A surface Ga atom (bonded to 4 O, and to F of the adsorbate; 1.5 Å below the adsorbate-free surface's top heavy atom) beside reacted F2 (split into F (on Ga and Zn) and F (on Ga)) on amorphous InGaZnO4 surface with OH at an areal density of 6.9 nm⁻² (coverage 0.86 × 10¹⁴ cm⁻²) was studied in HSE06 ΔSCF on r²SCAN+rVV10 geometries (remark: its lab check passed, but had no case like this; one small patch, and a learned potential made the glass; the surface is metastable, as it has a lower form; other products may be lower), where its Ga 2p3/2 binding energy shift relative to the substrate peak equals 0.94 eV.